Calculated properties

1. BiSr₄Te₃ [Pm-3m]: r²SCAN+rVV10 interband imaginary permittivity ε″ at 0.5 eV 18, interband imaginary permittivity ε″ at 0.75 eV 1.8, interband imaginary permittivity ε″ at 1 eV 1.5, interband imaginary permittivity ε″ at 1.25 eV 0.56, interband imaginary permittivity ε″ at 1.5 eV 1.7, interband imaginary permittivity ε″ at 2 eV 0.43
2. La4B4Cl5 [C2/m]: r2SCAN meta-GGA interband imaginary permittivity ε″ at 0.5 eV 11, interband imaginary permittivity ε″ at 0.75 eV 2.8, interband imaginary permittivity ε″ at 1 eV 2.4, interband imaginary permittivity ε″ at 1.25 eV 1.9, interband imaginary permittivity ε″ at 1.5 eV 2.3, interband imaginary permittivity ε″ at 2 eV 2.7
3. Bi₆AuPt [R-3]: r²SCAN+rVV10 interband imaginary permittivity ε″ at 3 eV 13, interband imaginary permittivity ε″ at 5 eV 5.0
4. CdCu₂Cs₃Br₉ [P-3m1]: r²SCAN+U+rVV10 interband imaginary permittivity ε″ at 0.5 eV 14, interband imaginary permittivity ε″ at 0.75 eV 9.4, interband imaginary permittivity ε″ at 1 eV 2.7, interband imaginary permittivity ε″ at 1.25 eV 1.9, interband imaginary permittivity ε″ at 1.5 eV 1.5, interband imaginary permittivity ε″ at 2 eV 0.57
5. Al₃Pt₂La [P6/mmm]: r2SCAN meta-GGA interband imaginary permittivity ε″ at 0.5 eV 41, interband imaginary permittivity ε″ at 0.75 eV 17, interband imaginary permittivity ε″ at 1 eV 17, interband imaginary permittivity ε″ at 1.25 eV 17, interband imaginary permittivity ε″ at 1.5 eV 15, interband imaginary permittivity ε″ at 2 eV 13
6. NiNb₃B₇ [Cmcm]: r2SCAN meta-GGA interband imaginary permittivity ε″ at 0.5 eV 81, interband imaginary permittivity ε″ at 0.75 eV 46, interband imaginary permittivity ε″ at 1 eV 39, interband imaginary permittivity ε″ at 1.25 eV 35, interband imaginary permittivity ε″ at 1.5 eV 31, interband imaginary permittivity ε″ at 2 eV 25
7. ZnPt₂Hf [I4/mmm]: r2SCAN meta-GGA interband imaginary permittivity ε″ at 3 eV 17, interband imaginary permittivity ε″ at 5 eV 11
8. Ba2Pd5Ge4 [Fmmm]: r2SCAN meta-GGA interband imaginary permittivity ε″ at 0.5 eV 54, interband imaginary permittivity ε″ at 0.75 eV 45, interband imaginary permittivity ε″ at 1 eV 32, interband imaginary permittivity ε″ at 1.25 eV 17, interband imaginary permittivity ε″ at 1.5 eV 12, interband imaginary permittivity ε″ at 2 eV 9.7
9. Y2Ni2Sn [Immm]: r2SCAN meta-GGA interband imaginary permittivity ε″ at 0.5 eV 42, interband imaginary permittivity ε″ at 0.75 eV 33, interband imaginary permittivity ε″ at 1 eV 34, interband imaginary permittivity ε″ at 1.25 eV 29, interband imaginary permittivity ε″ at 1.5 eV 23, interband imaginary permittivity ε″ at 2 eV 19
10. IrHo₃ [Pnma]: r2SCAN meta-GGA interband imaginary permittivity ε″ at 3 eV 14, interband imaginary permittivity ε″ at 5 eV 6.9
11. Cs₃SrB₂O₆ [P-3m1]: r2SCAN meta-GGA interband imaginary permittivity ε″ at 3 eV 0.00, interband imaginary permittivity ε″ at 5 eV 0.08
12. Pd₂NdSi₂ [I4/mmm]: r2SCAN meta-GGA interband imaginary permittivity ε″ at 3 eV 7.6, interband imaginary permittivity ε″ at 5 eV 7.5
13. Co₃Ni₃S₈ [R-3m]: r2SCAN meta-GGA interband imaginary permittivity ε″ at 3 eV 12, interband imaginary permittivity ε″ at 5 eV 4.4
14. Mg3RhGa3 [C2/m]: r2SCAN meta-GGA interband imaginary permittivity ε″ at 0.5 eV 89, interband imaginary permittivity ε″ at 0.75 eV 59, interband imaginary permittivity ε″ at 1 eV 36, interband imaginary permittivity ε″ at 1.25 eV 28, interband imaginary permittivity ε″ at 1.5 eV 24, interband imaginary permittivity ε″ at 2 eV 18
15. ZrRuAs [P-62m]: r2SCAN meta-GGA interband imaginary permittivity ε″ at 3 eV 19, interband imaginary permittivity ε″ at 5 eV 8.8
16. VTi₄N₄ [I4/m]: r2SCAN meta-GGA interband imaginary permittivity ε″ at 0.5 eV 72, interband imaginary permittivity ε″ at 0.75 eV 52, interband imaginary permittivity ε″ at 1 eV 41, interband imaginary permittivity ε″ at 1.25 eV 34, interband imaginary permittivity ε″ at 1.5 eV 29, interband imaginary permittivity ε″ at 2 eV 21
17. Sn₂Ti₆Si [P-62m]: r2SCAN meta-GGA interband imaginary permittivity ε″ at 0.5 eV 41, interband imaginary permittivity ε″ at 0.75 eV 55, interband imaginary permittivity ε″ at 1 eV 34, interband imaginary permittivity ε″ at 1.25 eV 36, interband imaginary permittivity ε″ at 1.5 eV 29, interband imaginary permittivity ε″ at 2 eV 13
18. RuFe₃V₄ [P4/mmm]: r2SCAN meta-GGA interband imaginary permittivity ε″ at 0.5 eV 84, interband imaginary permittivity ε″ at 0.75 eV 51, interband imaginary permittivity ε″ at 1 eV 36, interband imaginary permittivity ε″ at 1.25 eV 31, interband imaginary permittivity ε″ at 1.5 eV 27, interband imaginary permittivity ε″ at 2 eV 21
19. SnRhLa [P-62m]: r2SCAN meta-GGA interband imaginary permittivity ε″ at 3 eV 14, interband imaginary permittivity ε″ at 5 eV 9.1
20. NbTa₁₅ [Cmmm]: r2SCAN meta-GGA interband imaginary permittivity ε″ at 3 eV 15, interband imaginary permittivity ε″ at 5 eV 15
21. Ni₅GeAs₂ [Immm]: r2SCAN meta-GGA interband imaginary permittivity ε″ at 3 eV 10, interband imaginary permittivity ε″ at 5 eV 11
22. Ir₂ZrMg [P4/mmm]: r2SCAN meta-GGA interband imaginary permittivity ε″ at 0.5 eV 58, interband imaginary permittivity ε″ at 0.75 eV 38, interband imaginary permittivity ε″ at 1 eV 31, interband imaginary permittivity ε″ at 1.25 eV 28, interband imaginary permittivity ε″ at 1.5 eV 31, interband imaginary permittivity ε″ at 2 eV 23
23. Al₂Au₃Sc [P6₃/mmc]: r2SCAN meta-GGA interband imaginary permittivity ε″ at 0.5 eV 23, interband imaginary permittivity ε″ at 0.75 eV 44, interband imaginary permittivity ε″ at 1 eV 53, interband imaginary permittivity ε″ at 1.25 eV 46, interband imaginary permittivity ε″ at 1.5 eV 31, interband imaginary permittivity ε″ at 2 eV 20
24. BaBi4O6Br2 [I4/mmm]: r²SCAN+rVV10 interband imaginary permittivity ε″ at 3 eV 1.4, interband imaginary permittivity ε″ at 5 eV 8.3